Computed values

Task: estimate the DFT (r2SCAN) result for barium praseodymium palladium oxide (BaPr₂PdO₅) (space group #127).
Answer: O 2p orbital occupancy per atom 5.0 and barycentre of the filled part of the O 2p band referenced to the valence band edge E_v -2.34 eV

Task: estimate the DFT (r2SCAN) result for the Y-Mg-Ag-Al compound Y₄MgAgAl₂ (space group #166).
Answer: Al-site V_zz -0.04 ×10²¹ V/m², electric field gradient asymmetry η at the aluminum nucleus 0.00, modulus of the aluminum nuclear quadrupole coupling e²Qq/h 0.144 MHz and highest-frequency Al NQR line 0.043 MHz

Q: What does DFT (r2SCAN) give for silver aluminum oxide (AgAlO₂) (space group #194)?
A: The E(VB) − E(VB−1) is 0.00 eV.

Task: estimate the r²SCAN+U result for Mn₅Ti(PO₄)₆ (space group #1).
Answer: Ti-site V_zz 0.55 ×10²¹ V/m², electric field gradient asymmetry η at the titanium nucleus 0.60, modulus of the titanium nuclear quadrupole coupling e²Qq/h 3.31 MHz and highest-frequency Ti NQR line 0.682 MHz